First-principles data

Q: What does r2SCAN+rVV10//rev-vdW-DF2 give for SiH3CH3(ads) on (Co,Si)-terminated CoSi(100) with preadsorbed Co (20.5 nm⁻²) (slab area 1.17 × 10⁻¹⁴ cm² per cell) (remark: the same calculation in rev-vdW-DF2 missed its lab check on clean surfaces; the energy of spin polarization is rev-vdW-DF2's; a pose with a barely broken bond is lower; an adsorbed state may be short-lived; it may split as it lands; the slab's lower magnetic state isn't used)?
A: The adsorption energy (negative if bound) is -2.28 eV.